Calculated properties

## 4H-SiC (P63mc), interstitial Si, 4H polytype, charge -1, spin 1/2, about C1 symmetry, nucleus: C with 4 Si at 1.79 to 1.94 Å, 1.85 Å from the atom with the most spin
DD-PBE0 on HSE06 geometries results
remark: this charge is never the stable one
¹³C Fermi contact term a: 16.8 MHz
dipolar ¹³C hyperfine coupling constant T (A∥ = a_iso + 2T): 3.59 MHz
integrated spin magnetization in the atom's Voronoi volume: 0.035 electrons

## diamond (carbon), substitutional magnesium atom, charge +1, spin 3/2, about Td symmetry, nucleus: C with 3 C at 1.49 Å and 1 Mg at 1.87 Å, with the most spin, mean of 4 alike
r2SCAN on HSE06 geometries results
remark: in a test radical the isotropic part was over 25% off the all-electron value
¹³C Fermi contact term a: 26.9 MHz
dipolar ¹³C hyperfine coupling constant T (A∥ = a_iso + 2T): 18.4 MHz